Calculated properties

Formula & Case & Method & Remark & Result \\
\hline
wz-CoO(0001) with 5.7 bridging OH nm⁻², as a model of the native oxide on cobalt & reaction Mo(C6H6)2 → C12H11Mo* + H* (by C-H scission), 1.40 nm² periodic slab model & optB88-vdW//r2SCAN+rVV10 & not checked against measurements; a structure isn't fully relaxed; this method nearly closes the oxide's gap & reaction energy from the separated reactants to the adsorbed products 0.38 eV \\
amorphous RuO2 film on Ru(0001) bearing 3.8 OH/nm² (model of the native oxide on Ru) & reaction AlMe3 → C3H8Al* + H* (by C-H scission; AlMe3 = trimethylaluminium), 1.57 nm² periodic slab model & optB88-vdW//r2SCAN+rVV10 & not checked against measurements; a structure isn't fully relaxed; its electronic state is in doubt; one patch of a glass that a learned potential made; other bonds change too; the reference surface relaxed to a lower form & reaction energy from the separated reactants to the adsorbed products -1.67 eV \\
amorphous MoO3 with 4.1 × 10¹⁴ OH/cm² (model of Mo native oxide) & reaction O-H* + RuCp2 → O-Ru(C5H5)* + CpH (RuCp2 = bis(cyclopentadienyl)ruthenium), 1.46 nm² periodic slab model & optB88-vdW//r2SCAN+rVV10 & not checked against measurements; one patch of a glass that a learned potential made & reaction energy from the separated reactants to the separated products 0.56 eV \\
amorphous HfO2 with 6.7 OH/nm² & reaction O-H* + Ru(acac)3 → O-Ru(acac)2* + Hacac (Ru(acac)3 = tris(acetylacetonato)ruthenium), 2.39 nm² periodic slab model & rev-vdW-DF2//r2SCAN+rVV10 & not checked against measurements; one patch of a glass that a learned potential made & reaction energy from the separated reactants to the adsorbed products -0.57 eV; reaction energy from the separated reactants to the separated products -0.30 eV; desorption energy of the gaseous by-product 0.27 eV \\